Computed values

Be-for-W substitution in amorphous W2N, average over sites by RPBE on r²SCAN geometries (remark: not checked against measurements; a learned potential made the glass; sites were chosen for an easy hop of the host's atom) => binding energy to a neighboring W vacancy (positive = attractive) -0.12 eV, vacancy-hop activation energy relative to W self-diffusion (migration barrier difference minus binding energy) -0.77 eV
He + Cl system (two neutral atoms in free space), lowest-energy electronic solution found, vs. two non-interacting atoms by scalar-relativistic ωB97M-V (remark: not checked against measurements) => E_int at R = 0.6 Å 67.65 eV, E_int at R = 0.7 Å 39.97 eV, E_int at R = 0.8 Å 25.16 eV, E_int at R = 0.9 Å 17.06 eV, E_int at R = 1 Å 12.00 eV, E_int at R = 1.1 Å 8.519 eV
β-YAl3 (space group R-3m, No. 166), r2SCAN-relaxed structure by r²SCAN + Boltzmann transport with a constant relaxation time (remark: this method missed its lab check on Hall coefficients for a constant mean free path; the mean Hall coefficient's sign depends on the scattering that is assumed) => initial slope dρ_H/dB of the ordinary Hall resistivity for B ∥ a at 295 K (negative if electron-like) -0.817 ×10⁻¹⁰ m³/C, normal Hall coefficient at 295 K in a weak magnetic field parallel to c (negative for n-type conduction) -7.61 ×10⁻¹⁰ m³/C, direction-averaged ordinary low-field Hall coefficient RH at 295 K (negative for electrons) -3.08 ×10⁻¹⁰ m³/C
aqueous conversion of [Fe(C2H3O2)(H2O)5]⁺ (octahedral, quintet, ligand bound by 1 carboxyl O) to [Fe(C2H3O2)(H2O)4]⁺ (octahedral, quintet, ligand bound by 2 carboxyl O), balanced by liquid water; ligand, in any protonation state: acetate by PBE0-D3(BJ)/SMD//B3LYP-D4 with no outer waters (remark: not checked against measurements) => ΔG°(25 °C) 0.8 kJ mol⁻¹
α-cristobalite SiO2(101) surface with 4.9 single silanol groups per nm², O atom (in CH3Cl2HfO; bonded to C and Hf; accepting an H bond from O) of the adsorbed product of the step O-HfCl3* + MeOH → O-HfCl2(OMe)* + HCl (earlier: HfCl4 binds at O-H and loses Cl as HCl), adsorbed at an areal density of 0.61/nm² by r²SCAN on r²SCAN+rVV10 geometries (remark: the product may have lower forms) => ground-state QTAIM charge of O -1.20 e, QTAIM charge of O in the presence of the core hole, including the hole's charge -0.70 e, ΔN_Bader of the adsorbate (core-hole state minus ground state, overestimates charge transfer) 0.15
RhO2 (space group P42/mnm, No. 136) by r²SCAN+rVV10//rev-vdW-DF2 (remark: not checked against measurements; open d shells are described poorly without a U) => enthalpy of formation at 298 K from solid Rh and O2 gas at 1 bar (harmonic approximation) -0.993 eV/atom
reaction Ti(C6H6)2(g) + 6 AlH(CH3)2(g) → TiAl(s) + 5 Al(CH3)3(g) + 3/2 C6H6(g) by rev-vdW-DF2 (remark: this method missed its lab check, putting depositions too far uphill) => ZPE-uncorrected reaction energy (electronic energies only) -4.59 eV, free energy change of the reaction at 200 °C, 1 bar of each gas -3.63 eV, free energy change of the reaction at 300 °C, 1 bar of each gas -3.56 eV, free energy change of the reaction at 400 °C, 1 bar of each gas -3.47 eV
zinc-blende InAs (space group F-43m), F on As's site, neutral, F relaxed off the site, like an interstitial beside a vacancy by DFT-r2SCAN => length of each of the 2 shortest F–In contacts, counting neighbors of F and of its unrelaxed position 2.23 Å, F–In distance (3rd to 4th nearest In among the neighbors of F and of its initial site) 3.16 Å
Si + Rh system (two neutral atoms in free space), lowest-energy spin-unrestricted solution found by scalar-relativistic Hartree-Fock (remark: unlike r2SCAN's) => 2M_S at R = 0.6 Å 3
SF6 adsorbed on the hydroxylated monoclinic ZrO2 (-111) surface (4.5 bridging OH/nm²), adsorbed without dissociation, 0.75/nm² by HSE06-D3//r²SCAN+rVV10 (remark: not checked against measurements) => adsorption energy, negative when adsorption is favourable -0.39 eV
interstitial oxygen in amorphous indium zinc oxide (In:Zn = 5:1), at a site where it rests at charge 0 as a peroxide ion, with O bonded to Zn at 1.98 Å, Zn at 2.05 Å, In at 2.22 Å, and O bonded to Zn at 2.01 Å, In at 2.42 Å, In at 2.44 Å, Fermi level at the conduction band minimum, against ½O2 by DFT-r2SCAN (remark: a learned potential made the glass; not checked against measurements, and a related check on crystals missed; one site in one model) => E^f (q = 0) 0.46 eV
bare Ge(100) p(2×2) surface with tilted dimers, surface Ge atom (bonded to H and 3 Ge; 0.4 Å below the adsorbate-free surface's top heavy atom) beside reacted GeH4 (split into GeH3 (on Ge) and H (on Ge)), adsorbed at an areal density of 0.78/nm² by HSE06 ΔSCF on r²SCAN+rVV10 geometries (remark: its lab check passed, but had no case like this; a 3p hole stands in for the 3d one; other products may be lower) => Ge 3d5/2 core-level binding energy (CLBE, from the surface's pre-adsorption vacuum level, aligned to one measured peak) 33.45 eV, ΔEB(Ge 3d5/2) relative to the substrate line -0.37 eV